Computed values

| compound | space group | theory | mean atoms-in-molecules (AIM) basin volume for Pu [Å3] | mean atoms-in-molecules (AIM) basin volume for Fe [Å3] | mean atoms-in-molecules (AIM) basin volume for Ge [Å3] | mean atoms-in-molecules (AIM) basin volume for C [Å3] |
|---|---|---|---|---|---|---|
| orthorhombic PuFe2GeC | Cmcm, No. 63 | r2SCAN | 18.3 | 12.1 | 17.2 | 12.2 |